In₂S₂BrI (space group Cm); rVV10; electron effective mass m* 0.19 m_0
Sc₂Sn₂O₇ (space group C2/m); PBEsol; electron effective mass m* 0.47 m_0
YTaO₄ (yttrium tantalate) (space group Cmc2₁); PBEsol (remark: doubtful); electron effective mass m* 1.63 m_0
ZnAlGaSe4 (space group I-4); LDA; electron effective mass m* 0.15 m_0
BiAsSe3 (space group R3m); TASK; electron effective mass m* 0.27 m_0
Cu₂SiO₃ (space group Cmc2₁); r2SCAN (remark: doubtful); electron effective mass m* 1.03 m_0
Li₂CuVS₃Se (space group Cm); r²SCAN+SOC; electron effective mass m* 2.10 m_0
Al6P2As3Sb (space group Pmm2); r²SCAN+rVV10 (remark: doubtful); electron effective mass m* 0.31 m_0
Tl₂HSCl (space group P4mm); r²SCAN+SOC; electron effective mass m* 0.50 m_0
RbNaCdSe₂ (space group I4̄m2); PBEsol; electron effective mass m* 0.16 m_0
CaMg₃AsSe₂Cl (space group Immm); MVS; electron effective mass m* 0.36 m_0
K2InScS4 (space group P-3m1); HSE06; electron effective mass m* 0.84 m_0
ZrSnPtS₆ (space group Cm); HSE06+D3(BJ); electron effective mass m* 0.85 m_0
Cu₂GaAlO₄ (space group P6̄m2); r2SCAN; electron effective mass m* 0.69 m_0
KLaSeTe (space group R3m); TASK; electron effective mass m* 0.81 m_0
BaMgTe2 (space group R-3m); r2SCAN; electron effective mass m* 0.40 m_0
Cd₄PbS₃Te₂ (space group R3m); r2SCAN; electron effective mass m* 0.21 m_0
BeHg3Te3S (space group R3m); r2SCAN; electron effective mass m* 0.07 m_0
InAlMo₂O₈ (space group P3̄m1); r2SCAN (remark: doubtful); electron effective mass m* 2.33 m_0
Ba₃Sc₄O₉ (space group R3̄); PBEsol (remark: doubtful); electron effective mass m* 0.83 m_0
Cd₂Zn₃SSe₄ (space group Cm); r2SCAN; electron effective mass m* 0.12 m_0
SrCaMgPSb (space group Cmc21); r2SCAN; electron effective mass m* 0.34 m_0
ScAlO₃ (scandium aluminate) (space group R32); MS1 (remark: doubtful); electron effective mass m* 2.00 m_0
LiZnSO4F (space group C2/c); PBEsol+D3 (remark: doubtful: it relaxed to a cell whose proportions differ from the given one's by over 8%); electron effective mass m* 0.52 m_0